* Sc3Ti5N8 (R-3m): PBEsol+DMFT calculated band gap 0.00 eV
* In3Al2PSb4 (C2): HSE shortest Sb–neighbor distance in the first coordination shell 2.674 Å, longest Sb bond length in the first coordination shell 2.829 Å
* Sc3GaO6 (R3): evGW0@r2SCAN calculated minimum direct energy gap 7.230 eV, median optical transition energy 10.96 eV
* NaCaCoH6 (F-43m): GGA-PBEsol electron effective mass 0.67 m₀
* BaRhO6I (P312): GGA-PBEsol (remark: without LO-TO splitting) highest phonon wavenumber at q = 0 (without LO–TO splitting) 643 cm⁻¹
* ScWF6 (Fm-3m): SCAN density of states within about 0.2 eV of the Fermi energy 1.328 states/eV per atom
* Y5LiIn4 (P4/mmm), at a pressure of 2 GPa: r²SCAN V/N 25.3 Å^3/atom
* ScZrNO2 (I212121): HSE V/N 12.4 Å^3/atom
* SrMg2Nb2O8 (R3m): GGA-PBEsol electron effective mass 0.53 m₀
* MgSn2CdTe4 (P2/m): PET-MAD-S 1.6 (machine-learned potential) formation energy from the elements -0.48 eV atom⁻¹
* Ca2TaO3 (C2/m): DFT-LDA (remark: doubtful: a missing or small moment may come from starting with too little spin, or none) density of states within about 0.4 eV of the Fermi energy 0.354 states/eV per atom
* MoZn7 (Fm-3m): MACE-MPA-0 (machine-learned potential) V/N 14.8 Å^3/atom